Computed values

In4Pb3GeTe4 (Cm) / HSE06 / calculated VBM–CBM gap: 0.00 eV
AlNiSr2 (R3m, No. 160) / HISS+SOC / calculated VBM–CBM gap: 0.00 eV
Mo3TaW2 (P4/mmm, No. 123) / LDA+SOC / calculated VBM–CBM gap: 0.00 eV
Al2As3In (Imm2, No. 44), 1 GPa / HSE06 / calculated VBM–CBM gap: 2.00 eV
Ca5Mg (P-6m2, No. 187) / PBEsol / calculated VBM–CBM gap: 0.00 eV
In2Te (R-3m), at 4 GPa / HSE06 / calculated VBM–CBM gap: 0.00 eV
La3SnO (Pm-3m) / mTASK / calculated VBM–CBM gap: 0.00 eV
AuInPd4 (C2/m, No. 12), 3 GPa / WC / calculated VBM–CBM gap: 0.00 eV
beta-gold monoselenide, +1.5% strain along [001], no Poisson relaxation / r2SCAN+D3(BJ) / calculated VBM–CBM gap: 0.00 eV; vs measured: unstrained AuSe (α, C2/m): band gap 0.6 eV (bulk)
AgScTe2 (P-4m2, No. 115) / BEEF-vdW (remark: doubtful: it relaxed to a cell whose proportions differ from the given one's by over 8%) / calculated VBM–CBM gap: 1.53 eV
CuBC4N4 (P-43m) / PBEsol+DMFT / calculated VBM–CBM gap: 5.57 eV
Se6TeZr2 (C2/m, No. 12) / M06-SX / calculated VBM–CBM gap: 1.34 eV